First-principles data

DFT-PBEsol predicts that S1 Se3 Zn4 (P3m1) ((0001) in-plane biaxial strain of -0.5%) has a lowest zone-centre optic mode frequency (negative when imaginary) of 42.90 cm^-1, an average high-frequency dielectric constant of 6.937 and a polarization-averaged long-wavelength refractive index of 2.634. DFT-PBEsol predicts that Co2Ni2GeSi (P4mm) has a lowest zone-centre optic mode frequency (negative when imaginary) of 111.1 cm^-1. DFT-PBEsol gives S1 Si1 Y2 (P4/mmm) a lowest zone-centre optic mode frequency (negative when imaginary) of 110.1 cm^-1. DFT-PBEsol gives Hf2 O1 Ti2 (P4/mmm) a lowest zone-centre optic mode frequency (negative when imaginary) of 126.3 cm^-1. DFT-HSE06 predicts that Ag2 Au1 F6 Ga1 (C2/m) has a lowest zone-centre optic mode frequency (negative when imaginary) of 40.19 cm^-1. DFT-r2SCAN gives Al3 Ca1 Ir2 (P4/mmm) a lowest zone-centre optic mode frequency (negative when imaginary) of 79.68 cm^-1. MACE-MPA-0 (machine-learned potential) predicts that BiSbO4 (I41/a) has a lowest zone-centre optic mode frequency (negative when imaginary) of 52.94 cm^-1. DFT-PBEsol predicts that Bi1 O2 (C2/c) (uniaxial strain ε = -0.8% along [100]) has a lowest zone-centre optic mode frequency (negative when imaginary) of 52.54 cm^-1. DFT-PBEsol gives F6 Ni1 Zr1 (R-3) a lowest zone-centre optic mode frequency (negative when imaginary) of 37.14 cm^-1. When Ga1 N1 (P63mc) is measured, the thermal conductivity is 2 W/(cm K) (single crystal, 1e+18 carriers per cm³, in the basal plane, 298 K, n-type, laser flash) and the thermal conductivity is 2 W/(cm K) (single crystal, 1e+18 carriers per cm³, along c, 298 K, n-type, laser flash). When Ga1 N1 (phase not stated) is measured, the thermal conductivity is 210 W/(m K) (298 K, high-quality single crystal). DFT-PBEsol gives Ga1 N1 (P42/mnm) a lowest zone-centre optic mode frequency (negative when imaginary) of 76.76 cm^-1, a lattice thermal conductivity (κ_xx + κ_yy + κ_zz)/3 at 300 K of 138.7 W/m·K, a lattice contribution to the thermal conductivity normal to the c axis at 300 K of 125.2 W/m·K, a κ_ph ∥ c at 300 K of 165.8 W/m·K and an isotropic average of the lattice thermal conductivity tensor at 300 K in the absence of isotopic disorder of 149.4 W/m·K. DFT-PBEsol gives Au1 Ni1 Pd1 Sn2 (P3m1) ((10-10) in-plane biaxial strain of -0.5%) a lowest zone-centre optic mode frequency (negative when imaginary) of 59.82 cm^-1. DFT-PBEsol predicts that Al3 Ni1 Ru2 (P-3m1) ((0001) in-plane biaxial strain of +3%) has a lowest zone-centre optic mode frequency (negative when imaginary) of 164.9 cm^-1. BEEF-vdW predicts that Ga1 Mg1 Pd1 (P-6m2) has a lowest zone-centre optic mode frequency (negative when imaginary) of 70.14 cm^-1. CHGNet 0.3.0 (machine-learned potential) gives Al1 B1 N1 P1 (Pmm2) ((010) in-plane biaxial strain of -2%) (remark: doubtful: it relaxed to a cell whose proportions differ from the given one's by over 8%) a lowest zone-centre optic mode frequency (negative when imaginary) of 23.88 cm^-1. optPBE-vdW predicts that AlSnTe3 (P-31m) has a lowest zone-centre optic mode frequency (negative when imaginary) of 21.38 cm^-1. r2SCAN+D3(BJ) predicts that S2 Sb2 Se1 (R-3m) ((0001) in-plane biaxial strain of -0.75%) has a lowest zone-centre optic mode frequency (negative when imaginary) of 54.98 cm^-1. In experiments on unstrained Be1 O1 (P63mc), the thermal conductivity is 240 W/(m K) (298 K) and the thermal conductivity is 220 W/(m K) (ceramic, 99.5% Be1 O1). In experiments on unstrained Be1 O1 (bromellite, P63mc), the thermal conductivity is 370 W/(m K) (in the basal plane). DFT-r2SCAN gives Be1 O1 (F-43m) ((001) in-plane biaxial strain of +1.5%) a lowest zone-centre optic mode frequency (negative when imaginary) of 681.2 cm^-1, a lattice thermal conductivity (κ_xx + κ_yy + κ_zz)/3 at 300 K of 376.4 W/m·K, a lattice contribution to the thermal conductivity normal to the c axis at 300 K of 377.9 W/m·K, a κ_ph ∥ c at 300 K of 373.2 W/m·K and an isotropic average of the lattice thermal conductivity tensor at 300 K in the absence of isotopic disorder of 386.4 W/m·K. DFT-PBEsol gives Sb4 Y2 Zn1 (P-4m2) a lowest zone-centre optic mode frequency (negative when imaginary) of 60.14 cm^-1, a basal-plane ρ_e-ph at 300 K of 14.60 μΩ-cm, a c-axis ρ_e-ph at 300 K of 65.02 μΩ-cm, a λ_ep of 0.355 and an electron MFP at 300 K of 10.79 nm. HISS gives Al1 Hf2 Ti1 (P4/mmm) (same cell size and shape as HgHf2Ti) a lowest zone-centre optic mode frequency (negative when imaginary) of 90.08 cm^-1. HSE12s predicts that LiMoOsAl (F-43m) has a lowest zone-centre optic mode frequency (negative when imaginary) of 177.7 cm^-1. MACE-MPA-0 (machine-learned potential) gives Ca3 Ga1 O1 (Pm-3m) ((001) in-plane biaxial strain of -1.6%) a lowest zone-centre optic mode frequency (negative when imaginary) of 93.43 cm^-1. DFT-HSE06 predicts that HfNb4 (R-3m) (on the lattice of TiNb4) has a lowest zone-centre optic mode frequency (negative when imaginary) of 105.3 cm^-1. PET-OMAD-S (machine-learned potential) gives plattnerite (PbO2) ((100) in-plane biaxial strain of -1.2%) a lowest zone-centre optic mode frequency (negative when imaginary) of 83.72 cm^-1. DFT-HSE06 predicts that tetragonal YSi2 (uniaxial strain ε = -3% along [100]) has a lowest zone-centre optic mode frequency (negative when imaginary) of 101.7 cm^-1. DFT-r2SCAN gives P3 Pb1 Sb1 Sn2 Zn1 (P1) ((100) in-plane biaxial strain of -1%) a lowest zone-centre optic mode frequency (negative when imaginary) of 54.49 cm^-1. DFT-r2SCAN predicts that La1 Lu1 Se3 (Pnma) has a lowest zone-centre optic mode frequency (negative when imaginary) of 27.22 cm^-1. DFT-PBEsol predicts that Ca2 N2 Ni1 (C2/m) has a lowest zone-centre optic mode frequency (negative when imaginary) of 137.1 cm^-1. DFT-PBEsol predicts that Hf1 Sn1 Zr1 (I4mm) has a lowest zone-centre optic mode frequency (negative when imaginary) of 142.7 cm^-1, a basal-plane ρ_e-ph at 300 K of 58.72 μΩ-cm, a c-axis ρ_e-ph at 300 K of 28.45 μΩ-cm, a λ_ep of 0.232 and an electron MFP at 300 K of 8.646 nm. PET-OMat-S (machine-learned potential) predicts that C1 In2 O1 Ti4 (P-3m1) has a lowest zone-centre optic mode frequency (negative when imaginary) of 64.95 cm^-1. DFT-PBEsol predicts that F2 I1 K1 (P63/mmc) ((10-10) in-plane biaxial strain of -1.5%) has a lowest zone-centre optic mode frequency (negative when imaginary) of -35.38 cm^-1. DFT-PBEsol predicts that Bi1 Na1 Se2 (R-3m) has a lowest zone-centre optic mode frequency (negative when imaginary) of 77.80 cm^-1. PET-OMAD-S (machine-learned potential) gives Cd2 S1 Te1 (Pmn21) (under 0.5 GPa pressure) a lowest zone-centre optic mode frequency (negative when imaginary) of 29.13 cm^-1.